Simulation summary

## rhombohedral Ge2P2S6 (R-3)
r2SCAN+rVV10 results
volume: 22.2 Å³/atom

## Mg2SiSe4 (Pnma)
r2SCAN results
volume: 23.4 Å³/atom